DFT results

Task: estimate the DFT (r2SCAN) result for IrMnBaAs2(100) [I-4m2, no. 119] (film 3.9 angstroms in thickness) (remark: not the ground state; doubtful).
Answer: spin polarisation near the Fermi level -12.02 %

Q: What does DFT (r2SCAN) give for SnGePb5Si [P222, no. 16]?
A: The density of states within about 0.4 eV of the Fermi level is 0.212 states/eV per atom.

Task: estimate the r2SCAN+SOC result for In2Rh(110) [Fm-3m, no. 225] (film 11.1 angstroms in thickness).
Answer: surface energy 1.03 J/m2

Q: What does r2SCAN+D3(BJ) give for TeO3 [C2/m]?
A: The calculated smallest direct gap is 3.107 eV.

Q: What does BEEF-vdW give for SnGa3Co2 [Fmm2, no. 42]?
A: The formation energy is -0.14 eV/atom.

Q: What does TM give for a neutral K vacancy in KTlTe5 [Cm] (28-atom cell, from the pure elements) (remark: doubtful: it includes the strain energy of another functional's geometry)?
A: The formation energy is 2.64 eV.

Task: estimate the hybrid DFT (HSE06) result for Mo11Ti [Cmmm, no. 65].
Answer: density of states within about 0.4 eV of the Fermi level 0.428 states/eV per atom

Task: estimate the DFT (PBEsol) result for ZnHgMg2Se4 [I-42m, no. 121].
Answer: mean electron effective mass 0.11 m_e

Q: What does BEEF-vdW give for a Mg-for-Ba substitution (MgBa) (next to 8 Ba, 4 Ca and 2 Sr) in ordered Ba0.5Sr0.25Ca0.25 [P4mm, no. 99] (1 out of 16) (remark: doubtful: it includes the strain energy of another functional's geometry)?
A: The substitution energy is 0.34 eV.

Task: estimate the DFT (LDA) result for a neutral vacant Ag site (VAg) in BiAgCa [Cmc2_1, no. 36] (24-atom supercell, referenced to the pure elements) (remark: doubtful: it includes the strain energy of another functional's geometry).
Answer: formation energy 0.39 eV

Q: What does DFT (r2SCAN) give for Cu4NiCo(010) [Cm, no. 8] (film 4.9 angstroms in thickness)?
A: The density of states within about 0.2 eV of the Fermi level is 0.530 states/eV per atom, the spin polarisation near the Fermi level is -37.42 % and the largest spin moment on one atom is 2.087 μB.

Task: estimate the DFT (r2SCAN) result for InMg2N(11-20) [R-3m, no. 166] (film 6.4 angstroms in thickness).
Answer: density of states within about 0.2 eV of the Fermi level 0.191 states/eV per atom

Q: What does PET-MAD-S 1.6 (machine-learned potential) give for Mo3Hf [Immm, no. 71]?
A: The shear modulus (Hill average) is 86.22 GPa, the Young's modulus (Hill average) is 222.8 GPa, the Poisson's ratio (Hill average) is 0.292, the longitudinal speed of sound in a polycrystal is 5.059 km/s, the transverse speed of sound in a polycrystal is 2.741 km/s and the elastic Debye temperature is 355.1 K.

Q: What does hybrid DFT (HSE06) give for neutral C at an interstitial site (C_i) in RhV15 [Pm-3m, no. 221] (32-atom cell, V-rich growth conditions) (remark: doubtful: it includes the strain energy of another functional's geometry)?
A: The formation energy is -1.48 eV.

Q: What does PET-OMat-S (machine-learned potential) give for ZrTiSn [I4/mmm]?
A: The volume is 21.1 Å³/atom.

Task: estimate the DFT (r2SCAN) result for the (110) surface of La2ScAg [P4mm] (10.0 Å film).
Answer: work function 2.91 eV

Q: What does rev-vdW-DF2 give for Pd2PtHf(100) [I4/mmm, no. 139] (film 9.9 angstroms in thickness)?
A: The density of states within about 0.2 eV of the Fermi level is 0.393 states/eV per atom.

Q: What does HSE03 give for NiCoSi(110) [Pnma, no. 62] (film 8.8 angstroms in thickness)?
A: The calculated band gap is 0.00 eV.

Task: estimate the DFT (r2SCAN) result for Al2RhIr(110) [Fm-3m, no. 225] (film 4.2 angstroms in thickness) (remark: doubtful).
Answer: work function 4.98 eV

Task: estimate the DFT (r2SCAN) result for In2Ti6N(111) [Fm-3m, no. 225] (film 4.8 angstroms in thickness).
Answer: mean distance to the nearest neighbour 2.238 Å, distance between the film's outermost nuclei 2.947 Å and shortest distance between two atoms 2.029 Å

Q: What does DFT (LDA) give for N substituting for O (site 3 of 4) in Bi2GeO5 [Cm] (1 in 20)?
A: The net spin moment of the cell is 1 μB and the largest spin moment on one atom is 0.604 μB.

Task: estimate the hybrid DFT (HSE06) result for Ga3Al2N2Sb3 [Cm].
Answer: density of states within about 0.4 eV of the Fermi level 0.082 states/eV per atom

Task: estimate the DFT (PBEsol) result for PdCu2Al [F-43m].
Answer: formation energy -0.39 eV/atom

Task: estimate the hybrid DFT (HSE06) result for a neutral O vacancy (next to 3 Ge and 1 Mg) in Mg4Sn3Ge3O16 [P3m1] (26-atom cell, from the pure elements) (remark: doubtful: it includes the strain energy of another functional's geometry).
Answer: formation energy 5.09 eV

Q: What does GAM give for a Ga-for-Al substitution (GaAl) (site 1 of 2) in Al4CuNiCo2 [Amm2, no. 38] (1 out of 16)?
A: The substitution energy is -0.02 eV.

Q: What does hybrid DFT (HSE06) give for LaNa2SbTe4 [P2/m, no. 10]?
A: The calculated band gap is 1.32 eV.

Q: What does r2SCAN+SOC give for Cu8Sb [I4/mmm, no. 139]?
A: The volume is 12.7 Å³/atom.

Q: What does DFT (r2SCAN) give for ordered InSb0.75P0.25 [P-43m, no. 215]?
A: The volume is 32.7 Å³/atom.

Task: estimate the hybrid DFT (HSE06) result for SnIn7Rh2Ca2 [P1, no. 1] (close dopant pair).
Answer: density of states within about 0.4 eV of the Fermi level 0.198 states/eV per atom

Q: What does PET-OMat-S (machine-learned potential) give for Zn2CuMgSe4(100) [I-42m, no. 121] (film 11.2 angstroms in thickness)?
A: The surface energy is 0.45 J/m2.

Q: What does PET-MAD-S 1.6 (machine-learned potential) give for Al3ZnPt4 [I4/mmm, no. 139]?
A: The elastic constant C44 is 78.00 GPa, the Poisson's ratio (Hill average) is 0.343, the longitudinal speed of sound in a polycrystal is 4.328 km/s, the transverse speed of sound in a polycrystal is 2.113 km/s and the elastic Debye temperature is 290.6 K.

Q: What does DFT (LDA) give for TiZr2C2(010) [C2/m, no. 12] (film 7.0 angstroms in thickness)?
A: The work function is 3.47 eV.